Task: estimate the r2SCAN-D4//ωB97X-D3(BJ) result for the gas-phase dissociative electron attachment e⁻ + CF3C≡CH → CF2CCH + F⁻ (parent molecule: 3,3,3-trifluoropropyne) (remark: not checked against measurements).
Answer: thermochemical threshold energy at 0 K 1.41 eV

Task: estimate the CCSD(T)//PBE0-D3(BJ) result for the gas-phase reaction BCl2(OPh) → BCl2 + OPh (remark: not checked against measurements).
Answer: bond dissociation enthalpy at 298 K 480.8 kJ/mol

Q: What does r2SCAN give for polar orthorhombic (Pca21) ZrO2 with Si on 3.12% of the cation sites (stress-free, one quasi-random Zr31SiO64 cell, single domain, axis 1 the long one and 3 along the polarization as counted from fluorite) (remark: not checked against measurements)?
A: The elastic constant C11 is 309 GPa, the elastic constant C22 is 372 GPa, the elastic constant C33 is 376 GPa, the elastic constant C23 is 126 GPa, the elastic constant C13 is 93 GPa and the elastic constant C12 is 118 GPa.

Task: estimate the r2SCAN with HSE06 band edges result for a Mn dopant on a Ga site in β-Ga2O3 in C2/m, No. 12 (on the 4i site with 6 O neighbours at a mean 2.00 Å) (remark: this method missed its lab check on levels).
Answer: zero phonon line (hole capture at charge 0) 2.69 eV, relaxation energy (hole capture at charge 0) 1.06 eV, mean phonon energy (hole capture at charge 0) 64 meV, lower bound on the Huang Rhys factor (hole capture at charge 0) 16.5, classical barrier to nonradiative capture (hole capture at charge 0) 0.62 eV and emission width at 300 K (hole capture at charge 0) 0.67 eV

Task: estimate the ωB97M-V/C-PCM//B3LYP-D4 result for the aqueous wet-etch step in which two HF together break the Si-O bond of the SiO2 model Si(OSiH3)(OH)2-OSiH3 (3 further explicit waters, etchant at 1 mol/L, its parts already together, an alternative to the lowest path found, associative path) (remark: this method missed its lab check).
Answer: Gibbs energy barrier at 25 °C (largest rise from the reactants or any minimum reached first) 67.8 kJ/mol

Q: What does r2SCAN+rVV10 give for Br adatom on a bare Cu(111) slab (coverage 1.14 per nm²)?
A: The shortest bond from adsorbate Br to surface Cu is 2.49 Å.

Q: What does HSE06 give for N on O's site in amorphous In-Zn oxide (In:Zn = 1:5) (Fermi level at the conduction band minimum, against ½N2 and ½O2) (remark: a learned potential made the glass; not checked against measurements, and a related check on crystals missed)?
A: The standard deviation over sites of the formation energy (charge +1) is 0.40 eV and the standard deviation over sites of the formation energy (charge -1) is 0.22 eV.

Q: What does ωB97M-V/SMD//B3LYP-D4 give for the fourth transition state in the aqueous cleavage of the Ge-O bond of GeF3-OGe(OH)3 (a cluster model of GeO2) by F⁻ (3 further explicit waters, etchant at 1 mol/L, associative path; at this point: Ge-O breaks)?
A: The Ge-O Wiberg bond order (bond to the leaving group) is 0.04, the intrinsic atomic orbital charge on the central Ge is 1.90 e and the intrinsic atomic orbital charge on the leaving O is -0.88 e.

Task: estimate the PBE0-D3(BJ)//ωB97X-D3(BJ) result for the formation of CoH2(CO)3 from Co(CO)3 and H2 by gas-phase oxidative addition (remark: the same calculation in ωB97M-V missed its lab check on activation energies; a lower saddle may exist).
Answer: transition-state enthalpy at 298 K (relative to the separated reactants, doublet path, step 2 of 2) 32.4 kJ/mol

Q: What does HSE06 on r2SCAN geometries give for an H atom (neighbours Zn at 1.64 Å (which has 3 O), Ga at 1.80 Å (4 O); nearest O at 2.51 and 2.56 Å) at an O vacancy holding one H (charge 0; as H on metal; the missing O was bonded to 1 In, 1 Ga and 2 Zn; nearest metals Ga at 1.6 Å, Zn at 1.9 Å, In at 2.6 Å, Zn at 2.6 Å and Zn at 3.6 Å) in amorphous In-Ga-Zn-O (In:Ga:Zn = 1:3:2) (remark: a learned potential made the glass; it may ionize in a larger cell; this form is never the stable one in HSE06)?
A: The net s spin on the atom (in its PAW sphere) is 0.002 electrons.

Q: What does r2SCAN+rVV10//rev-vdW-DF2 give for the reaction CoSi(s) + SiH4(g) → CoSi2(s) + 2 H2(g) (remark: not checked against measurements)?
A: The electronic reaction energy is -0.43 eV, the reaction free energy with each gas at 1 bar (200 °C) is -0.95 eV, the reaction free energy with each gas at 1 bar (300 °C) is -1.04 eV and the reaction free energy with each gas at 1 bar (400 °C) is -1.14 eV.

Q: What does r2SCAN + SOC + Boltzmann transport with a constant relaxation time give for B2 YCd in Pm-3m (r2SCAN structure) (remark: the same calculation in r2SCAN missed its lab check on Hall coefficients for a constant mean free path)?
A: The ordinary weak-field Hall coefficient at 295 K (negative if electron-like) is 1.78 ×10⁻¹⁰ m³/C.

Task: estimate the ωB97M-V//ωB97X-D3(BJ) result for gaseous ScCp3 (name: tris(cyclopentadienyl)scandium).
Answer: Sc 3d share of the extra electron's orbital in the relaxed anion 66 %, C 2p share of the extra electron's orbital in the relaxed anion 10 %, Sc 4s share of the extra electron's orbital in the relaxed anion 9 %, share of the extra electron's orbital in the relaxed anion that lies outside the free atoms' occupied shells 14 % and root-mean-square radius of the extra electron's orbital in the relaxed anion 1.7 Å

Q: What does r2SCAN give for V_OH defect (one H inside an O vacancy) in a-In-Ga-Zn-O with In:Ga:Zn = 4:2:3 (charge +1, with H bonded to In at 1.92 Å, In at 2.28 Å, In at 2.34 Å, and 2.63 Å from the nearest O) (remark: a learned potential made the glass; this method's wavenumbers just missed their lab check)?
A: The highest harmonic wavenumber of H is 1253 cm-1 and the Bader charge of H is -0.50 e.

Task: estimate the HSE06 result for F in an interstitial position in cubic Sc2O3 in Ia-3, No. 206.
Answer: distance from the F atom to its nearest neighbour, Sc (charge -1) 2.16 Å

Task: estimate the HSE06 result for K migration by the interstitial mechanism in 4H-SiC in P63mc (path: the lowest for long-range travel within one plane, charge +1) (remark: depends on the cell's size; not checked against measurements).
Answer: migration barrier 1.90 eV, migration volume (positive if pressure raises the barrier) 0.4 Å³, slope of the migration barrier with tensile biaxial strain in the (001) plane 115 meV/%, slope of the migration barrier with tensile strain under uniaxial stress along [100] (minimum over orientations) 40 meV/% and slope of the migration barrier with tensile strain under uniaxial stress along [100] (maximum over orientations) 48 meV/%

Task: estimate the r2SCAN+rVV10 result for Hf0.5Zr0.5O2 with the monoclinic P21/c structure, Be acceptors on 3.12% of the cation sublattice, O-site vacancies (1.56%) providing charge compensation (clamped to the polar phase's (111) plane at +2% biaxial strain, in its own lowest orientation, one quasi-random Zr16Hf15BeO63 cell) (remark: not checked against measurements).
Answer: mean static permittivity (at fixed strain) 19.6, static permittivity normal to the film (at fixed strain, with its long axis at about 55° to the film's normal, its twofold axis at about 55° to the film's normal and the normal within its obtuse angle) 19.8, mean optical permittivity 4.80, lowest principal static permittivity (at fixed strain) 17.2, middle principal static permittivity (at fixed strain) 20.2 and highest principal static permittivity (at fixed strain) 21.3

Task: estimate the HSE06 result for interstitial H in loosely packed, low-density amorphous InGaZnO4 (4.75 g/cm³) (mean over samples) (remark: a learned potential made the glass; not checked against measurements; the RPA puts such levels lower in energy).
Answer: transition level below conduction band (+1/-1, between each charge's most stable site, counting only the hydride at -1) -0.56 eV and transition level below conduction band (+1/-1, between each charge's most stable site) -0.23 eV

Q: What does r2SCAN+rVV10 give for NMe3 adsorbed on α-quartz SiO2(0001) with 9.7 geminal silanols per nm² (coverage 0.70 per nm², intact)?
A: The deformation energy of the surface is 0.63 eV, the deformation energy of the adsorbate is 0.02 eV, the interaction energy of the deformed adsorbate and surface is -1.42 eV and the nonlocal dispersion term of the adsorption energy is -0.22 eV.

Task: estimate the r2SCAN result for O-vacancy defect in a sandwich of Pt(111), amorphous ZrO2 and Pt(111) (2.1 Å from the electrode's outer plane at interface 2, at a site bonded to 1 Pt + 3 Zr, 9.9×10¹³ per cm²) (remark: one site in one model; includes a wider rearrangement of the stack; not checked against measurements).
Answer: formation energy at the electrode's Fermi level (against O2 molecules) 2.59 eV, scavenging energy to move this site's O into the electrode (negative if favourable) (between the electrode's inner atoms) 3.50 eV and energy to move this site's O to the nearer interface (negative if favourable) 1.30 eV

Task: estimate the r2SCAN+rVV10 on rescaled rev-vdW-DF2 geometries result for Ni in place of one Si atom 0.6 Å below the Ni-terminated δ-Ni2Si(100) surface (axes b < a < c) (remark: the same calculation in rev-vdW-DF2 missed its lab check on pure metals).
Answer: segregation energy (from the like site 3.5 Å deep, negative if this site is favored) 0.37 eV

Q: What does optB88-vdW//rev-vdW-DF2 give for Ru(cymene)(chd) adsorbed on Ru(10-11) (chd: 1,3-cyclohexadiene, cymene: p-cymene) (remark: the same calculation in rev-vdW-DF2 missed its lab check on binding energies)?
A: The harmonic free energy of adsorption at 10 Pa (200 °C) is -0.57 eV, the harmonic free energy of adsorption at 10 Pa (300 °C) is -0.26 eV and the harmonic free energy of adsorption at 10 Pa (400 °C) is 0.03 eV.

Task: estimate the r2SCAN + T-matrix and Boltzmann transport result for Be on Al's site in wurtzite AlN in P63mc (charge -1, no free-carrier scattering, 1e20 defects/cm³) (remark: this method missed its lab check on dopants that give free carriers; the defect's scattering is probably a little low).
Answer: lattice thermal conductivity at 300 K (perpendicular to c) 270 W/(m K) and lattice thermal conductivity at 300 K (along c) 246 W/(m K)

Task: estimate the PBEsol + Boltzmann transport with a constant mean free path result for La3V2N6 in I4/mmm, No. 139 (r2SCAN structure) (remark: not checked against measurements).
Answer: transverse orbital magnetoresistance Δρ/ρ (averaged over three axes, with field times mean free path at 100 T nm) 1.5 %, transverse orbital magnetoresistance Δρ/ρ (averaged over three axes, with field times mean free path at 1000 T nm) 39 %, longitudinal orbital magnetoresistance Δρ/ρ (averaged over three axes, with field times mean free path at 100 T nm) 0.63 % and longitudinal orbital magnetoresistance Δρ/ρ (averaged over three axes, with field times mean free path at 1000 T nm) 9.0 %

Q: What does rev-vdW-DF2 give for the reaction Ni(CH2CHCH2)(Cp)* → Ni(cyclo[CCHCHCHCH])(CH2CHCH2)* + H* on Al/Ni-terminated NiAl(110) precovered with 12.8 Al per nm² (0.94 nm² cell)?
A: The C-H distance in the transition state (breaking bond) is 1.53 Å, the magnitude of the transition state's imaginary frequency (rigid slab) is 1114 cm-1, the net Bader charge on the adsorbate in the transition state is -0.91 e and the zero-point correction to the forward barrier is -0.20 eV.

Q: What does r2SCAN + SOC give for ZrHg3 in Pm-3m, No. 221 (r2SCAN structure) (remark: the lattice has imaginary phonons at 295 K in one or more functionals)?
A: The mean Fermi velocity is 4.78 ×10⁵ m/s.

Task: estimate the r2SCAN+rVV10 result for bismuth-doped phosphorene, bismuth on the phosphorus site, free-standing monolayer.
Answer: most stable charge with Fermi level in mid gap 0.00 e

Q: What does ωB97M-V//ωB97X-D3(BJ) give for gas-phase WI2 fragmenting into WI and atomic iodine (remark: not checked against measurements)?
A: The bond dissociation energy at 0 K is 3.11 eV.

Task: estimate the HSE06 result for Cr-substituted wurtzite AlN (41.7% cation-site substitution) (stress-free, one quasi-random Al28Cr20N48 cell) (remark: not checked against measurements; an electronic state is unsure).
Answer: lattice constant a 3.245 Å and lattice constant c 4.650 Å

Task: estimate the r2SCAN+rVV10//rev-vdW-DF2 result for SiClN(CH3)2* on Si-terminated IrSi(011) (setting with b < a < c) (remark: the same calculation in rev-vdW-DF2 missed its lab check).
Answer: formation energy (against CH4(g), NH3(g), SiH4(g), HCl(g) and H2(g)) -1.91 eV

Task: estimate the rev-vdW-DF2 result for SiHF3(a) → SiF3(a) + H(a) on the W(110) facet (remark: not checked against measurements).
Answer: reaction energy (each species adsorbed separately) -1.64 eV

Task: estimate the r2SCAN+rVV10 result for an inhibitor layer of butylphosphonic acid (bound by BuPO3H2 → PC4H10O3* + ½ H2) on bare (111) face of platinum (1.67 nm² cell) (remark: this method missed its lab check on layers' densities and losses; the full layer is bonded otherwise than a lone molecule).
Answer: reaction energy per added molecule (from 4.2 to 4.8 per nm²) -1.27 eV and reaction energy per added molecule (from 4.8 to 5.4 per nm²) 0.44 eV